Simulation summary

With r²SCAN, we obtain for the lithium cadmium oxide Li₂Cd₂O₃ (C2/m) an electron density of states mass of 0.33 m_e, an effective density of conduction states at 300 K of 4.7e+18 per cm³, a hole mass of 0.86 m_e, a hole density of states mass of 2.1 m_e, an effective density of valence states at 300 K of 7.5e+19 per cm³ and a distance to the next valence band of 0.56 eV.
Calculations on the 119Sn Mössbauer effect in potassium chromium tin bromide K₂CrSnBr₆ (P2₁/c) with r²SCAN+rVV10 yield an isomer shift against CaSnO3 or SnO2 (Sn) of 4.15 mm/s, a quadrupole splitting (Sn) of 0.50 mm/s, a field gradient Vzz (Sn) of -5.78 ×10²¹ V/m² and a field gradient's asymmetry (Sn) of 0.53.